Computed values

Task: estimate the PBEsol result for the (010) surface of Ag3TeSe4 (Pmn21) (14.5 Å film).
Answer: surface energy σ 0.1 J m-2